DFT results

| formula | case | method | remark | result |
|---|---|---|---|---|
| low-density non-crystalline InGaZnO₄ (mass density 5.53 g/cm³) | O atom (bonded to 1 In, 2 Ga and 1 Zn; 3.46 Å from the defect) at an O vacancy holding two H (charge +2; as one H on metal and a hydroxyl; the missing O was bonded to 1 In and 2 Ga; nearest metals Ga at 1.7 Å, In at 2.2 Å, Ga at 2.5 Å, Zn at 3.0 Å and Ga at 3.5 Å) | HSE06 on r2SCAN geometries | such values missed their lab check; a learned potential made the glass | ¹⁷O C_Q 2.39 MHz |
| reaction Al(O)H(g) → AlO(g) + H(g) | - | ωB97M-V//ωB97X-D3(BJ) | not checked against measurements | BDE at 0 K 3.10 eV |
| gaseous GeMe3(NH2) | name: aminotrimethylgermane | B2GP-PLYP-D3(BJ)//ωB97X-D3(BJ) | not checked against measurements | first vertical ionization energy 9.10 eV; ionization energy (adiabatic) 8.40 eV |
| reaction Ti(N(CH3)2)4* + H* → Ti(N(CH3)2)3* + HN(CH3)2* on Si-terminated TiSi(210) (axes b < c < a) | - | harmonic transition-state theory on RPBE//rev-vdW-DF2 | - | log10 of the site-normalized forward rate constant in s⁻¹ at unit coverages, 200 °C 8.0; log10 of the site-normalized forward rate constant in s⁻¹ at unit coverages, 300 °C 8.9; log10 of the site-normalized forward rate constant in s⁻¹ at unit coverages, 400 °C 9.6; common logarithm of the rate constant of the back reaction in s⁻¹ per site, at 300 °C and unit coverages -1.8 |
| gallium phosphide (GaP) | O replacing P (OP), charge 0, spin 1/2, about C3v symmetry, nucleus: Ga with 1 O at 2.00 Å and 3 P at 2.36 to 2.40 Å, 3.74 Å from the atom with the most spin, mean of 3 alike | r2SCAN on HSE06 geometries | the isotropic part lacks core polarization; in a test radical the isotropic part was over 25% off the all-electron value | ⁶⁹Ga isotropic hyperfine coupling 63.8 MHz; axial hyperfine coupling constant b of ⁶⁹Ga (with A∥ = a + 2b) 5.46 MHz |
| gas-phase oxidative addition MoCp2 + Si2H6 → Mo(SiH3)2Cp2 | - | transition-state theory with Eckart tunneling on ωB97M-V//ωB97X-D3(BJ) | this method missed its lab check on rates; needs a change of spin, so may be far slower; may be far slower at low pressure; a path in another spin may be far faster | log10 of the HPL rate coefficient (cm³ molecule⁻¹ s⁻¹) on the triplet PES at 100 °C -21.7; log10 of the HPL rate coefficient (cm³ molecule⁻¹ s⁻¹) on the triplet PES at 200 °C -20.2; log10 of the HPL rate coefficient (cm³ molecule⁻¹ s⁻¹) on the triplet PES at 300 °C -19.1; log10 of the HPL rate coefficient (cm³ molecule⁻¹ s⁻¹) on the triplet PES at 400 °C -18.4 |
| t-HfO₂:Mg (P42/nmc) with 3.12% Mg on the cation sublattice and 1.56% charge-compensating V_O on the O sublattice | in-plane cell vectors of the polar phase's (111) plane scaled by -2% biaxial strain, own orientation of lowest energy, one special quasi-random Hf₃₁MgO₆₃ cell | DFT (PBEsol) | not checked against measurements; the tetragonal cell is distorted, and is tetragonal only on average | shortest pseudocubic lattice parameter 5.052 angstrom; middle pseudocubic lattice parameter 5.055 angstrom; largest pseudocubic lattice parameter 5.149 angstrom |
| AlCl₃ on Al-terminated RuAl(100) | - | rev-vdW-DF2 | this method missed its lab check | E_ads (negative if bound) -2.54 eV; formation energy, ΔE_form, using solid Al, HCl gas and H₂ gas as references -5.55 eV |
| clean Rh(111) | C atom (bonded to O and Co, and to Rh of the surface; one of 2 alike) of intact adsorbed CoCp(CO)2, θ = 1.01 nm⁻² | r2SCAN+rVV10 | at best metastable, as a reacted form is lower | bond length d(C-O) 1.18 angstrom; bond length d(C-Co) 1.96 angstrom; adsorbate–surface C–Rh bond length 1.91 angstrom; z coordinate relative to the highest non-hydrogen atom of the slab without adsorbate 2.1 angstrom |
| amorphous Si3N4 with 4.3 NH2 and 4.3 NH per nm² | reaction [C5H7O2]* + Ru(EtCp)(NC4H4) → EtCp* + [C5H7O2]Ru(NC4H4) (Ru(EtCp)(NC4H4) = (ethylcyclopentadienyl)(pyrrolyl)ruthenium) at a full inhibitor layer of acetylacetone (enol) (bound by Hacac + NH2* → C5H7O2* + NH3; 3.4 per nm²), less one molecule per cell,, 1.16 nm² cell | r2SCAN+rVV10 | not checked against measurements; from a constrained structure, not a true saddle; its edge-sharing tetrahedra may be unusually reactive; one patch of a glass that a learned potential made; the slab has a lower form | ΔE‡ relative to the separated reactants 5.50 eV; activation energy Ea referenced to the adsorbed state 6.37 eV |
| aqueous-phase scission of the Si-C linkage by HF in the Si(OSiH₃)₃-CH₃ cluster representing a low-κ SiCOH dielectric | 3 more waters included explicitly, 1 mol dm⁻³ etchant, proceeds directly with no adduct | r2SCAN-D4/SMD//B3LYP-D4 | this method missed its lab check; the change with temperature is unreliable | common logarithm of the transition-state theory (TST) rate per bond per second in 1 molar etchant at 80 °C -12.2 |
| two-atom system of uncharged Sc and Pt in free space | putative electronic ground state | scalar-relativistic r2SCAN | - | energy of the highest occupied orbital at an internuclear distance of 1.3 Å -2.85 eV; energy of the highest occupied orbital at an internuclear distance of 1.4 Å -3.06 eV; energy of the highest occupied orbital at an internuclear distance of 1.5 Å -3.16 eV; energy of the highest occupied orbital at an internuclear distance of 1.6 Å -3.27 eV; energy of the highest occupied orbital at an internuclear distance of 1.8 Å -3.49 eV; energy of the highest occupied orbital at an internuclear distance of 2 Å -3.73 eV |